cubic calcium metasilicate perovskite by rigid-ion Morse (force field) -> shear modulus (Hill average) 116.5 GPa, Young's modulus (Hill average) 299.8 GPa, elastic constant C11 302.5 GPa, elastic constant C12 200.6 GPa, elastic constant C44 200.5 GPa, Poisson's ratio (Hill average) 0.287
Sc3MnCu2Pb3 intermetallic (Amm2, orthorhombic) by PET-OMat-S (machine-learned potential) -> shear modulus (Hill average) 26.56 GPa, Young's modulus (Hill average) 71.32 GPa, highest zone-centre vibration of the computed cell 210.1 cm⁻¹, Poisson's ratio (Hill average) 0.342, longitudinal speed of sound in a polycrystal 3.644 km/s, transverse speed of sound in a polycrystal 1.784 km/s
Ga4Al3InAs4Sb4 (Cm, monoclinic) by PET-OMAD-S (machine-learned potential) -> shear modulus (Hill average) 23.95 GPa, Young's modulus (Hill average) 61.71 GPa, highest zone-centre vibration of the computed cell 368.9 cm⁻¹, energy of mixing from GaAlAsSb and GaInAsSb in the P2/m structure 0.998 meV/atom, Poisson's ratio (Hill average) 0.288, Vickers hardness (empirical estimate) 3.616 GPa
CsKPtTe2 (Imm2) by PET-OMat-S (machine-learned potential) -> shear modulus (Hill average) 6.91 GPa, Young's modulus (Hill average) 18.65 GPa, Poisson's ratio (Hill average) 0.350, longitudinal speed of sound in a polycrystal 2.317 km/s, transverse speed of sound in a polycrystal 1.114 km/s, elastic Debye temperature 111.8 K
In4GaP2As3 (C2, monoclinic) by PBEsol -> shear modulus (Hill average) 31.58 GPa, Young's modulus (Hill average) 81.10 GPa, Poisson's ratio (Hill average) 0.284, Vickers hardness (empirical estimate) 4.768 GPa, longitudinal speed of sound in a polycrystal 4.467 km/s, transverse speed of sound in a polycrystal 2.453 km/s
CuAu-ordered copper indium sulfide by LDA -> shear modulus (Hill average) 28.05 GPa, Young's modulus (Hill average) 75.59 GPa, elastic constant C11 132.3 GPa, elastic constant C12 45.71 GPa, elastic constant C13 70.31 GPa
Pd5Ni2 intermetallic (I4/mmm, tetragonal) by MEAM (force field) -> shear modulus (Hill average) 58.17 GPa, Young's modulus (Hill average) 158.4 GPa, elastic constant C11 295.7 GPa, elastic constant C12 123.8 GPa, elastic constant C13 164.6 GPa, elastic constant C33 223.8 GPa
Cd3AlGa2Bi3Te3 (Cm, monoclinic) by PBEsol -> shear modulus (Hill average) 18.06 GPa, Young's modulus (Hill average) 47.27 GPa, highest zone-centre vibration of the computed cell 285.7 cm⁻¹, energy of mixing from CdAlBiTe and CdGaBiTe in the R3m structure 1.101 meV/atom, Poisson's ratio (Hill average) 0.309, longitudinal speed of sound in a polycrystal 3.203 km/s
Cd2Hg2S3Se (Pm, monoclinic) by Stillinger-Weber (force field) -> shear modulus (Hill average) 30.01 GPa, Young's modulus (Hill average) 77.33 GPa, Poisson's ratio (Hill average) 0.288, longitudinal speed of sound in a polycrystal 3.947 km/s, transverse speed of sound in a polycrystal 2.153 km/s, elastic Debye temperature 242.3 K
KBiSeTe (R3m, rhombohedral) by PET-OMAD-S (machine-learned potential) -> shear modulus (Hill average) 17.20 GPa, Young's modulus (Hill average) 43.27 GPa, elastic constant C11 55.59 GPa, elastic constant C12 16.64 GPa, elastic constant C13 19.29 GPa, elastic constant C33 46.71 GPa
CdSiPAs (I212121, orthorhombic) by HSE06 -> shear modulus (Hill average) 39.36 GPa, Young's modulus (Hill average) 100.8 GPa, Poisson's ratio (Hill average) 0.280, longitudinal speed of sound in a polycrystal 5.322 km/s, transverse speed of sound in a polycrystal 2.943 km/s, elastic Debye temperature 345.8 K
CaPtAuAl2 (Fmm2) by PET-MAD-S 1.6 (machine-learned potential) -> shear modulus (Hill average) 31.57 GPa, Young's modulus (Hill average) 85.17 GPa, Poisson's ratio (Hill average) 0.349, longitudinal speed of sound in a polycrystal 4.067 km/s, transverse speed of sound in a polycrystal 1.958 km/s, elastic Debye temperature 243.0 K
sodium rhodium sulfide (NaRhS2) (P-3m1, trigonal) by PET-OMat-S (machine-learned potential) -> shear modulus (Hill average) 34.40 GPa, Young's modulus (Hill average) 88.26 GPa, elastic constant C11 143.4 GPa, elastic constant C12 50.99 GPa, elastic constant C13 37.44 GPa, elastic constant C33 90.90 GPa
Li8SrCaBi4 (P2/m) by MACE-MPA-0 (machine-learned potential) -> shear modulus (Hill average) 22.44 GPa, Young's modulus (Hill average) 53.09 GPa, highest zone-centre vibration of the computed cell 371.1 cm⁻¹, energy of mixing from Li4SrBi2 and Li4CaBi2 in the R-3m structure 3.794 meV/atom, Poisson's ratio (Hill average) 0.183, longitudinal speed of sound in a polycrystal 3.373 km/s
ScSb3Se4Te2 (Pm) by PET-OMat-S+D3(BJ) (machine-learned potential) -> shear modulus (Hill average) 20.03 GPa, Young's modulus (Hill average) 50.19 GPa, Poisson's ratio (Hill average) 0.253
Cs2IrCl4Br2 (I4/mmm) by MACE-MPA-0 (machine-learned potential) -> shear modulus (Hill average) 4.72 GPa, Young's modulus (Hill average) 11.92 GPa, elastic constant C11 18.46 GPa, elastic constant C12 4.98 GPa, elastic constant C13 5.27 GPa, elastic constant C33 10.44 GPa
Fe2Co2Ni intermetallic (I4mm, tetragonal) by EAM (force field) -> shear modulus (Hill average) 50.63 GPa, Young's modulus (Hill average) 136.6 GPa, elastic constant C11 257.7 GPa, elastic constant C12 54.84 GPa, elastic constant C13 139.8 GPa, elastic constant C33 169.5 GPa
lead iron hafnium oxide (PbFe2HfO6) (Amm2, orthorhombic) by SevenNet-0 (machine-learned potential) (remark: not the ground state) -> shear modulus (Hill average) 21.08 GPa, Young's modulus (Hill average) 57.30 GPa, Poisson's ratio (Hill average) 0.359
lead(II) iodide (PbI2) (Cmc21, orthorhombic) by r2SCAN+rVV10 -> shear modulus (Hill average) 6.83 GPa, Young's modulus (Hill average) 17.68 GPa, Poisson's ratio (Hill average) 0.293; vs experiment: PbI2 (CdI2 type, P-3m1): shear modulus = 6.59 GPa (298 K, Hill average of single-crystal elastic constants, Brillouin scattering), Poisson's ratio = 0.313 (298 K, Hill average of single-crystal elastic constants, Brillouin scattering)
Rh6SnPb intermetallic (Cmmm, orthorhombic) by PET-MAD-S 1.6 (machine-learned potential) -> shear modulus (Hill average) 72.91 GPa, Young's modulus (Hill average) 194.2 GPa, highest zone-centre vibration of the computed cell 220.4 cm⁻¹, energy of mixing from Rh3Sn and Rh3Pb in the I4/mmm structure 3.260 meV/atom, Poisson's ratio (Hill average) 0.332, longitudinal speed of sound in a polycrystal 4.768 km/s
cesium rubidium silver telluride (CsRbAg6Te4) (C2/m, monoclinic) by PBEsol -> shear modulus (Hill average) 7.26 GPa, Young's modulus (Hill average) 18.17 GPa, Poisson's ratio (Hill average) 0.251, longitudinal speed of sound in a polycrystal 2.020 km/s, transverse speed of sound in a polycrystal 1.165 km/s, elastic Debye temperature 117.1 K
yttrium scandium antimonide (YScSb2) (P-3m1, trigonal) by MACE-MPA-0 (machine-learned potential) -> shear modulus (Hill average) 34.34 GPa, Young's modulus (Hill average) 85.35 GPa, elastic constant C11 86.95 GPa, elastic constant C12 26.12 GPa, elastic constant C13 42.97 GPa, elastic constant C33 109.3 GPa
Rb2CuAgHfTe4 (C222, orthorhombic) by PET-OMat-S (machine-learned potential) -> shear modulus (Hill average) 9.86 GPa, Young's modulus (Hill average) 25.09 GPa, highest zone-centre vibration of the computed cell 190.4 cm⁻¹, energy of mixing from Rb2Cu2HfTe4 and Rb2Ag2HfTe4 in the C222 structure -1.421 meV/atom, Poisson's ratio (Hill average) 0.272, longitudinal speed of sound in a polycrystal 2.392 km/s
BaSrAgCuO4 (Pmmm, orthorhombic) by SevenNet-0 (machine-learned potential) -> shear modulus (Hill average) 35.64 GPa, Young's modulus (Hill average) 92.98 GPa, highest zone-centre vibration of the computed cell 421.5 cm⁻¹, energy of mixing from Sr2AgCuO4 and Ba2AgCuO4 in the P4/mmm structure 8.260 meV/atom, Poisson's ratio (Hill average) 0.304, longitudinal speed of sound in a polycrystal 4.544 km/s